MS-B86bl gives Sn at the Al position in Hf2WAl3 (R-3m, No. 166) (site fraction 1/12) a density of states within about 0.4 eV of the Fermi level of 0.605 states/eV per atom. MACE-MPA-0 (machine-learned potential) gives AuCuIn4 (P4/mmm, No. 123) a shear modulus (Hill average) of 18.46 GPa, a Young's modulus (Hill average) of 49.83 GPa, an elastic constant C11 of 79.41 GPa, an elastic constant C12 of 41.54 GPa, an elastic constant C13 of 43.86 GPa and an elastic constant C33 of 79.94 GPa. BLYP predicts that the (001) TiMnSb surface (Pnma, No. 62) (11.7-Å-thick slab) (remark: doubtful) has a density of states within about 0.2 eV of the Fermi level of 0.957 states/eV per atom, a spin polarisation near the Fermi level of -38.37 % and a largest spin moment on one atom of 3.843 μB. SOGGA11 predicts that Co at the Ni position in TiNiP (Pnma, No. 62) (site fraction 1/8) has a density of states within about 0.4 eV of the Fermi level of 0.680 states/eV per atom.